According to PBEsol+D3, monoclinic NaLiMg2I6 in Cm, No. 8 has an average electron effective mass of 0.30 m_e.